Calculated properties

We ran r2SCAN meta-GGA on cleavage fracture on a (100) plane decorated with Si_N substitutional defects in titanium mononitride (TiN) [Fm-3m, no. 225] (2.79 Si per nm² or 1 per 4 primitive cells of the plane, neutral cell, cut between atomic planes 2.12 Å apart, with Ti and N outermost on both sides) (remark: not checked against measurements) and found that its segregation energy per Si atom from the bulk to the relaxed fracture surface (negative for an embrittler) is -4.35 eV, its relative change in relaxed work of separation with respect to the pure crystal is -65.7 % and its relaxed work of separation W_sep (both surfaces combined) is 1.013 J/m2.